Calculated properties

Compound; System; Method; Remark; net Co GPC at 300 °C [atoms/nm²]; net Si GPC at 300 °C [atoms/nm²]
thermal ALD of CoSi2 on Si-terminated CoSi2(111) from Co(EtCp)2, then SiH2Cl2; doses: 10 Pa for 2 s then 100 Pa for 10 s, with 5 s purges; a mean-field microkinetic model on rev-vdW-DF2 (worse than guessing on published processes); "this model missed its lab check; growth from the precursor alone may be false; the model has no sink for the precursor's carbon, so any that stays limits growth; no growth of CoSi2, with solid C favoured; that may be false, as this functional puts deposition too far uphill; not yet steady"; 0.022; 0.044